DFT results

Compound	Symmetry	Case	Theory	Remark	ΔE$_f$ [eV per atom]	experimental value
ordered VSnS$_{3.5}$Se$_{0.5}$	#8	ferromagnetic configuration	PBE	-	-0.52	-
ordered MoSi$_{0.5}$Ge$_{1.5}$	#38	-	PET-OMat-S (machine-learned potential)	-	-0.19	-
GeBiSbSe$_4$	#119	-	PBE	-	-0.19	-
Pd$_2$Ni$_3$PtSi$_2$	#6	-	SevenNet-l3i5 (machine-learned potential)	-	-0.51	-
ZnInGaTe4	C2	-	LAK	doubtful: it includes the strain energy of another functional's geometry	-0.50	-
W2MoSi6	C2/m	-	rev-vdW-DF2	doubtful: it includes the strain energy of another functional's geometry	-0.31	-
ordered Cd$_3$As$_{1.5}$P$_{0.5}$	#166	-	PET-MAD-S 1.6 (machine-learned potential)	-	0.02	-
InB$_3$N$_4$	#44	-	SevenNet-0 (machine-learned potential)	doubtful: it includes the strain energy of another functional's geometry	-0.18	-
SrSbBr	Fdd2	-	PBEsol	-	-0.97	-
AlAs	-	-	r2SCAN	-	-0.63	formation enthalpy = -116.3 kJ/mol (298.15 K)
ordered Bi$_2$Se$_{0.75}$Te$_{0.25}$	#156	-	PET-OMAD-S (machine-learned potential)	doubtful: it includes the strain energy of another functional's geometry	-0.17	-
VPO5	C2/c	-	PBEsol	-	-2.28	VPO5 (phase not stated): formation enthalpy = -1658.5 kJ/mol (298 K)